{"compound": "clean tungsten (110) surface", "system": "reaction MoO2Cl2 → MoO2Cl2* (between the inhibitors) at a full inhibitor layer of butanethiol (bound by BuSH → C4H9S* + ½ H2; 6.1 per nm²), less one molecule per cell,, 10 Pa gas pressure, 1.48 nm² cell", "method": "transition-state theory on rev-vdW-DF2//r²SCAN+rVV10", "remark": "not checked against measurements; from a constrained structure, not a true saddle; its electronic state is in doubt; the inhibitors move aside, over an unknown barrier; the reference layer relaxed to a lower form; the top may be a constrained point on the way into the layer; with estimated vibrations", "base-10 logarithm of the reverse rate coefficient in s⁻¹ at 400 °C": -12.8}
{"compound": "clean copper (111) surface", "system": "reaction HfCp2Me2 → Hf(C5H5)2Me* + Me* (HfCp2Me2 = bis(cyclopentadienyl)dimethylhafnium) at a full inhibitor layer of 3-hexyne (bound by hexyne → C6H9* + ½ H2; 2.7 per nm²), 10 Pa gas pressure, 1.48 nm² cell", "method": "transition-state theory on rev-vdW-DF2//r²SCAN+rVV10", "remark": "not checked against measurements; a product has no bond to the surface, and might desorb; from a constrained structure, not a true saddle; the inhibitors move aside, over an unknown barrier; with estimated vibrations", "base-10 logarithm of the reverse rate coefficient in s⁻¹ at 250 °C": 11.6}
{"compound": "clean (100)-oriented TiN surface", "system": "reaction MoCl5 → MoCl4* + Cl* at a full inhibitor layer of octylphosphonic acid (bound by OctPO3H2 → PC8H18O3* + ½ H2; 5.0 per nm²), less one molecule per cell,, 10 Pa gas pressure, 1.78 nm² cell", "method": "transition-state theory on rev-vdW-DF2//r²SCAN+rVV10", "remark": "not checked against measurements; a product has no bond to the surface, and might desorb; an unconfirmed saddle; each molecule is taken to wait as the bound ion; with estimated vibrations", "base-10 logarithm of the reverse rate coefficient in s⁻¹ at 400 °C": 6.2}